First-principles data

When indium aluminum telluride (In₂AlTe₄) (I4̄2m, tetragonal) is calculated with TM, the density of states within about 0.4 eV of the Fermi level is 0.327 states/eV per atom.
We ran PET-MAD-S 1.6 (machine-learned potential) on the (101̄0) surface plane of Rh₂Pt₇ intermetallic (P3̄1m, trigonal) (8.2 Å thick layer) and found that its surface energy is 2.2 J/m².